DFT results

KNiAu3(CN)6 (space group No. 149) was studied in HSE06, where its calculated direct band gap equals 2.87 eV and its calculated energy gap including spin-orbit interaction equals 2.59 eV.

Rh4CuGe2 (space group R-3m) was studied in r2SCAN, where its average Rh Bader charge equals -0.32 e, its average Cu Bader charge equals 0.26 e and its average Ge Bader charge equals 0.50 e.